With DFT-HSE06, we obtain for the (10-10) surface of Ge2Si in P-3m1 (3.4 Å film, hydrogen-capped) a calculated band-gap energy of 3.08 eV.
With HSEsol, we obtain for RhAsP in P2₁/c a calculated band-gap energy of 0.89 eV.
With HISS, we obtain for Pb2CdSeTe2 in C2/m a calculated band-gap energy of 0.82 eV.
Calculations on the (110) Ni₃Co₂ surface in I4/mmm (5.2 Å film) with DFT-r2SCAN yield a calculated band-gap energy of 0.00 eV.